When B19 IrW is calculated with optB88-vdW (remark: without LO-TO splitting), the highest-frequency Γ mode without LO–TO splitting is 180 cm^-1. When BCuSSe (Cc) is calculated with PBEsol+U (remark: without LO-TO splitting), the highest-frequency Γ mode without LO–TO splitting is 651 cm^-1. We ran PET-MAD-S 1.6 (machine-learned potential) on WTi3CN (Amm2) (remark: without LO-TO splitting) and found that its highest-frequency Γ mode without LO–TO splitting is 721 cm^-1. When AgTi2 (I4/mmm) (-1% uniaxial strain along [001]) is calculated with EAM (force field) (remark: without LO-TO splitting), the highest-frequency Γ mode without LO–TO splitting is 244 cm^-1. When Ni2CuIn (P4/mmm) is calculated with PET-OMAD-S (machine-learned potential) (remark: without LO-TO splitting), the highest-frequency Γ mode without LO–TO splitting is 253 cm^-1. When inverse perovskite Ca3OSn (+0.75% biaxial strain in the (111) plane) is calculated with PBEsol (remark: without LO-TO splitting), the highest-frequency Γ mode without LO–TO splitting is 289 cm^-1. When GaLiSSe (I212121) is calculated with r2SCAN (remark: without LO-TO splitting), the highest-frequency Γ mode without LO–TO splitting is 361 cm^-1. When F4SbTl (C2) (-2% biaxial strain in the (001) plane) is calculated with PBEsol (remark: doubtful: it relaxed to a cell whose proportions differ from the given one's by over 8%; without LO-TO splitting), the highest-frequency Γ mode without LO–TO splitting is 462 cm^-1. When zinc indium selenide (ZnIn2Se4) (P-42m) (-1% biaxial strain in the (001) plane) is calculated with r2SCAN (remark: without LO-TO splitting), the highest-frequency Γ mode without LO–TO splitting is 217 cm^-1. We ran PET-MAD-S 1.6+D3(BJ) (machine-learned potential) on BeZnGe2As4 (I-4) (remark: without LO-TO splitting) and found that its highest-frequency Γ mode without LO–TO splitting is 521 cm^-1. When Re5V3 (P4/mmm) is calculated with PET-OMat-S (machine-learned potential) (remark: without LO-TO splitting), the highest-frequency Γ mode without LO–TO splitting is 306 cm^-1. We ran r2SCAN+D3(BJ)-ATM on K2YO6I (Fm-3m) (remark: without LO-TO splitting) and found that its highest-frequency Γ mode without LO–TO splitting is 805 cm^-1. When Al3CoTi2 (R-3m) (at 4 GPa) is calculated with r2SCAN (remark: without LO-TO splitting), the highest-frequency Γ mode without LO–TO splitting is 572 cm^-1. We ran HISS on AgLi2Zn (P4/mmm) (at 6 GPa) (remark: without LO-TO splitting) and found that its highest-frequency Γ mode without LO–TO splitting is 434 cm^-1. When Cd2SSe2Sn (P3m1) is calculated with PBEsol (remark: without LO-TO splitting), the highest-frequency Γ mode without LO–TO splitting is 222 cm^-1. When Se2Te (C2/m) (+2% uniaxial strain along [001], other dimensions held) is calculated with rVV10 (remark: without LO-TO splitting), the highest-frequency Γ mode without LO–TO splitting is 173 cm^-1. When chalcopyrite copper gallium telluride (I-42d) (-0.75% uniaxial strain along [001]) is calculated with r2SCAN (remark: without LO-TO splitting), the highest-frequency Γ mode without LO–TO splitting is 205 cm^-1. We ran r2SCAN on La2CaNi2 (Cmmm) (remark: without LO-TO splitting) and found that its highest-frequency Γ mode without LO–TO splitting is 155 cm^-1. When HfFeGa5 (P4/mmm) is calculated with HSE06 (remark: without LO-TO splitting), the highest-frequency Γ mode without LO–TO splitting is 304 cm^-1. We ran PBEsol on KRbSb2Zn2 (P-3m1) (remark: without LO-TO splitting) and found that its highest-frequency Γ mode without LO–TO splitting is 209 cm^-1. We ran r2SCAN on Ag2AlCdGaS8Zn3 (P1) (remark: without LO-TO splitting) and found that its highest-frequency Γ mode without LO–TO splitting is 442 cm^-1. When MgP2 (Pna21) is calculated with r2SCAN (remark: without LO-TO splitting), the highest-frequency Γ mode without LO–TO splitting is 466 cm^-1. When cesium hexafluoroosmate(V) (CsOsF6) (R-3) is calculated with PBEsol (remark: without LO-TO splitting), the highest-frequency Γ mode without LO–TO splitting is 663 cm^-1. When hexagonal CsMgCl3 (P63/mmc) is calculated with PET-OMat-S (machine-learned potential) (remark: without LO-TO splitting), the highest-frequency Γ mode without LO–TO splitting is 362 cm^-1.